Y2InCu3O6 (space group C2/m, No. 12), at 12 GPa by r²SCAN -> lowest optical phonon at the zone centre (negative if imaginary) -74.38 cm⁻¹, mean electronic relative permittivity 4.892, long-wavelength refractive index (mean over directions) 2.212
Y4AsBiSb2 (space group Cmmm), -1.2% biaxial strain in the (001) plane by HSE06 -> density of states within about 0.2 eV of the Fermi level 0.096 states/eV per atom, energy relative to the unstrained cell 3.465 meV/atom, mean in-plane stress, positive in tension -1.609 GPa
Li2TlCl3 (space group Immm, No. 71) by PET-MAD-S 1.6 (machine-learned potential) -> volume 23 Å³/atom
Li2HfBr2I4 (space group C2/m, No. 12) by r²SCAN (remark: doubtful) -> hole mass (harmonic mean over directions) 1.512 m_e
LuMoO4F (space group P-1, No. 2) by PBEsol (remark: doubtful) -> hole mass (harmonic mean over directions) 5.253 m_e
Cs2GeP2 (space group Ibam, No. 72) by HSE06 -> calculated smallest direct gap 2.400 eV
TaVSiC3 (space group P3m1, No. 156) by r²SCAN -> lowest optical phonon at the zone centre (negative if imaginary) 98.16 cm⁻¹
Nb3NiMo4 (space group P4/mmm, No. 123) by HSEsol -> lowest optical phonon at the zone centre (negative if imaginary) 63.35 cm⁻¹
NaBaSF (space group P4/nmm, No. 129) by optB88-vdW -> hole mass (harmonic mean over directions) 1.214 m_e
Ti2Mo2N3 (space group C2/m) by PBEsol -> bulk modulus 232 GPa
SrAuSi (space group I-4m2, No. 119) by PET-MAD-S 1.6 (machine-learned potential) -> volume 25 Å³/atom
SrCaIr4Ge4 (space group Cmmm, No. 65) by PBEsol -> bulk modulus 123 GPa
MgZn3S2Te2 (space group C2) by PBEsol -> static permittivity 10
Cs3NbSe3Te (space group R3m, No. 160) by PBEsol -> static permittivity 9
SrCa2Ga (space group P4mm, No. 99) by PBEsol -> density of states within about 0.2 eV of the Fermi level 0.841 states/eV per atom, mean Fermi velocity 3.357 10⁵ m/s, shear modulus (Hill average) 14.45 GPa, Young's modulus (Hill average) 35.89 GPa, elastic constant C11 45.09 GPa, elastic constant C12 10.29 GPa
SiBiSe3 (space group P-31m, No. 162), on the lattice of SiBiTe3 by PET-OMAD-S+D3(BJ) (machine-learned potential) -> lowest optical phonon at the zone centre (negative if imaginary) 31.38 cm⁻¹
Cu2Ga (space group P-3m1, No. 164) by PBEsol+D3 -> volume 12 Å³/atom
Pt2AuAl (space group P4/mmm) by PBEsol -> density of states within about 0.2 eV of the Fermi level 0.135 states/eV per atom, shear modulus (Hill average) 89.32 GPa, Young's modulus (Hill average) 236.6 GPa, elastic constant C11 317.5 GPa, elastic constant C12 164.3 GPa, elastic constant C13 184.5 GPa
MgSiO3 (space group C2/m), +1.6% biaxial strain in the (001) plane by optB88-vdW -> calculated band gap 4.2 eV; vs experimental value: unstrained MgSiO3 (enstatite, Pbca): band gap 8.8 eV (300 K, normal-incidence specular reflectance)
ScIn3GaN5 (space group R3m) by PET-OMat-S (machine-learned potential) -> elastic constant C44 45.03 GPa, Poisson's ratio (Hill average) 0.308, longitudinal speed of sound in a polycrystal 5.887 km/s, transverse speed of sound in a polycrystal 3.102 km/s, elastic Debye temperature 419.2 K
magnesium selenide (space group P4_2/mnm, No. 136), -0.8% biaxial strain in the (100) plane by PBEsol -> lowest optical phonon at the zone centre (negative if imaginary) 26.18 cm⁻¹, mean electronic relative permittivity 4.523, long-wavelength refractive index (mean over directions) 2.127; vs experimental value: unstrained MgSe (phase not stated): refractive index 2.42 (at 589 nm); unstrained MgSe (rock salt, Fm-3m): electronic permittivity 5.9
Rb2CdO2 (space group Ibam) by PBEsol -> mean electron mass 0.33 m_e
NaBiSeTe (space group R3m) by WC -> calculated smallest direct gap 1.272 eV
HfZr2TiO8 (space group I-42m), +1% biaxial strain in the (001) plane by PBEsol+DMFT -> calculated band gap 4.7 eV